Computed values

LuBiO3 in R3c, (11-20) surface, 11.8 Å film | r2SCAN meta-GGA | surface energy: 1.1 J/m²